Calculated properties

formula; symmetry; case; method; remark; result
amorphous Ga-Zn-O with Ga:Zn = 2:1; -; "Ga atom (bonded to 5 O; to 4 O without the defect; 3.23 Å from the defect) at an O vacancy holding one H (charge -1; as H on metal; the missing O was bonded to 2 Ga and 1 Zn; nearest metals Zn at 1.8 Å, Ga at 1.8 Å, Ga at 2.4 Å, Ga at 3.0 Å and Ga at 3.2 Å)"; LAK on r²SCAN geometries; "such values missed their lab check; a learned potential made the glass; it may ionize in a larger cell; metals trap two of the electrons"; quadrupole coupling C_Q of ⁷¹Ga -7.5 MHz
hydroxylated α-Al₂O₃(0001) surface with 15.3 bridging OH groups per nm²; -; "band of the rock of CH3 bonded to Si (the 2nd highest in wavenumber of 3 such; 2 modes per cell) at the reacting site before the step O-SiMe3* + AlMe3 → O-AlMe2* + SiMe4 (earlier: SiMe3(NMe2) binds at O-H and loses NMe2 as HNMe2), cell area 1.4 nm²"; PBEsol; "not checked against measurements; rough, from few k-points"; infrared intensity (per cell, summed over both in-plane directions) 440 km/mol
Al₅W; P6₃22, hexagonal; (v_Al + Cᵢ) complex, Al(2b) vacancy; PBEsol; not checked against measurements; "formation energy relative to that of C's most stable site (extreme Al-rich limit, where a native defect costs no energy) 1.49 eV; formation energy relative to that of C's most stable site (extreme W-rich limit, where a native defect costs no energy) 1.00 eV; formation energy relative to that of C's most stable site (chemical potentials midway between their two extremes) 1.24 eV"
bare Ge(100), with buckled dimers (p(2×2)); -; C atom (bonded to O and 2 Co) of intact adsorbed dicobalt hexacarbonyl tert-butylacetylene, coverage 0.78 per nm²; r²SCAN on r²SCAN+rVV10 geometries; "partly dissociated, with a bond stretched by over 18%; less sure, as electrons probably drifted into a level that the hole pulls down"; "Bader charge of C (with the core hole, counting its charge) 0.26 e; adsorbate's gain of Bader electrons with the core hole (which overstates the charge transfer) 0.39"